Computed values

| Crystal | Space group | Case | Method | Remark | Result |
|---|---|---|---|---|---|
| In4Sn3O12(001) (P-1) covered by Au(100) (Fm-3m) | - | - | r2SCAN+rVV10 | - | closest atomic contact across the interface 2.23 angstrom; interface dipole barrier -0.513 eV |
| CdO(100) (Fm-3m) covered by YP(100) (Fm-3m) | - | - | r2SCAN+rVV10 with HSE06 band edges | this method failed a lab check: a barrier's change between two metals on one substrate | Schottky barrier Φn -0.684 eV; Schottky barrier Φp 1.56 eV |
| Fm-3m Ar(110) on F-43m ZnTe(110) | - | - | r2SCAN+rVV10 | - | W_sep 0.0876 J m⁻²; closest atomic contact across the interface 3.31 angstrom; interface dipole barrier -0.228 eV |
| bilayer with MoO3 on top of HfNBr | - | - | r2SCAN+rVV10 with HSE06 band edges | unreliable, as it has next to no gap; this method failed a lab check: barrier for holes | VBO (HfNBr relative to MoO3) 2.16 eV |
| TaW4 intermetallic | C2/m, No. 12 | (013) face | DFT (r2SCAN) | - | surface energy σ 3.65 J m⁻² |
| Ca4Pd3Pt intermetallic | P4/mmm, No. 123 | - | DFT (r2SCAN) | - | modulus of elasticity in shear 25 GPa; E 67 GPa |
| SiGe(110) (F-43m) covered by InN(11-20) (P63mc) | - | - | r2SCAN+rVV10 | - | W_sep 2.40 J m⁻²; closest atomic contact across the interface 1.73 angstrom; interface dipole barrier -0.861 eV |
| In0.25Ga0.75As0.25Sb0.75/GaSb heterojunction, coherently strained to (001)-oriented InAs | - | - | HSE06 + spin-orbit coupling | - | CBO (GaSb relative to In0.25Ga0.75As0.25Sb0.75) 0.339 eV; VBO (In0.25Ga0.75As0.25Sb0.75 relative to GaSb) -0.0753 eV; calculated band gap of In0.25Ga0.75As0.25Sb0.75 0.347 eV; calculated band gap of GaSb 0.610 eV |
| GaO2H(100) (Pnma) covered by MgF2(110) (P42/mnm), fit 2 | - | - | r2SCAN+rVV10 | - | W_sep 0.672 J m⁻²; closest atomic contact across the interface 1.56 angstrom; interface dipole barrier 1.84 eV |
| MgPdF6(21-3-2) (R-3) covered by RuO2(110) (P42/mnm) | - | - | r2SCAN+rVV10 | - | closest atomic contact across the interface 1.98 angstrom; interface dipole barrier -2.02 eV |
| PtTe2 bilayer | - | - | r2SCAN+rVV10 | - | normal stiffness 91.3 GPa/nm; shear stiffness 64.1 GPa/nm; van der Waals gap (nucleus to nucleus) 2.61 angstrom |
| I41/a CaMoO4(001) on F-43m ZnS(100) | - | - | r2SCAN+rVV10 | - | W_sep 0.796 J m⁻²; closest atomic contact across the interface 2.15 angstrom; interface dipole barrier -0.596 eV |
| Ga2O3(10-11) (R-3c) covered by CuSe2(010) (Pnnm) | - | - | r2SCAN+rVV10 | - | closest atomic contact across the interface 2.21 angstrom; interface dipole barrier -0.724 eV |
| MoSe2(0001) (P63/mmc) covered by CoAl2O4(111) (Fd-3m) | - | - | r2SCAN+rVV10 | - | closest atomic contact across the interface 2.71 angstrom; interface dipole barrier 0.407 eV |
| P-4m2 AlInAs2(112) [zincblende (110)] on P21/c Ca3WO6(10-1) | - | - | r2SCAN+rVV10 | - | W_sep 1.54 J m⁻²; closest atomic contact across the interface 1.76 angstrom; interface dipole barrier 1.22 eV |
| NiCl2(0001) (R-3m) covered by CdCl2(0001) (R-3m) | - | - | r2SCAN+rVV10 | - | W_sep 0.179 J m⁻²; closest atomic contact across the interface 3.49 angstrom; interface dipole barrier 0.0110 eV |
| InAs1−xPx (x = 0.625)/Si0.125Ge0.75Sn0.125 heterojunction, coherently strained to (110)-oriented In0.375Ga0.625As | - | - | HSE06 + spin-orbit coupling | this method failed a lab check: barrier for electrons | CBO (Si0.125Ge0.75Sn0.125 relative to InAs0.375P0.625) 0.0483 eV |
| Fm-3m Ir2P(100) on Fm-3m MgO(100), fit 2 | - | - | r2SCAN+rVV10 | this method failed a lab check: work of separation | W_sep 1.22 J m⁻² |
| P63/mmc Ti2AlC(0001) on P63mc AlN(0001)A | - | - | r2SCAN+rVV10 | - | closest atomic contact across the interface 1.96 angstrom; interface dipole barrier -0.681 eV |
| Ta2N3Cl | Fmmm, No. 69 | (001) face | DFT (r2SCAN) | - | VBM depth below vacuum 6.83 eV |
| Zr on Ge(111) | - | - | r2SCAN with HSE06 band edges | - | Schottky barrier Φn 0.486 eV; Schottky barrier Φp 0.166 eV |
| Fm-3m Al(100) on P4/nmm CaHCl(001) | - | - | r2SCAN+rVV10 | this method failed a lab check: work of separation | W_sep 0.225 J m⁻² |
| TlCl(100) (Pm-3m) covered by NaCl(100) (Fm-3m) | - | - | r2SCAN+rVV10 | - | W_sep 0.155 J m⁻²; closest atomic contact across the interface 3.36 angstrom; interface dipole barrier -0.162 eV |
| MgO(100) (Fm-3m)/MoTe2(0001) (P63/mmc) heterostructure | - | - | r2SCAN+rVV10 with HSE06 band edges | - | VBO (MgO relative to MoTe2) -1.24 eV; CBO (MgO relative to MoTe2) 4.24 eV |